According to r2SCAN, V<sub>N</sub><sup>0</sup> (site 1 of 2) in Y<sub>4</sub>ZnN<sub>3</sub> in P6<sub>3</sub>/mmc (48 atoms/cell) has a mean outward shift of the defect site's first shell of neighbours of 0.127 Å and a largest shift of a host atom of 0.328 Å.

According to r2SCAN, V<sub>Co</sub><sup>0</sup> in TiCrCo<sub>2</sub> in P4/mmm (32 atoms/cell) (remark: doubtful) has a mean outward shift of the defect site's first shell of neighbours of -0.076 Å and a largest shift of a host atom of 0.101 Å.

At the r2SCAN+D3(BJ) level, S<sub>Mo</sub><sup>0</sup> (next to 3 S and 3 Se) in WMo<sub>2</sub>S<sub>3</sub>Se<sub>3</sub> in P3m1 (36 atoms/cell) shows a mean outward shift of the defect site's first shell of neighbours of 0.093 Å and a largest shift of a host atom of 0.126 Å.

According to PBEsol, Ni<sub>P</sub><sup>0</sup> (9-fold site) in ScNi<sub>6</sub>P<sub>4</sub> in P-6m2 (33 atoms/cell) has a mean outward shift of the defect site's first shell of neighbours of 0.111 Å and a largest shift of a host atom of 0.132 Å.